Formula; Space group; Functional; Remark; Result
Ba2FeH6; Fm-3m; WC; -; lowest optical phonon at the zone centre (negative if imaginary) 103.8 cm⁻¹
tetragonal Zr₅TaSi₄; P4/m; r2SCAN+SOC; -; calculated band gap 0.00 eV
monoclinic AgPbBr₃; Pm; DFT (PBEsol); -; formation energy -0.74 eV per atom
monoclinic HfZrS₂Te₂; Cm; HSE06+D3(BJ); doubtful: the gap is so narrow that the bands may be crossed or inverted; calculated smallest direct gap 0.553 eV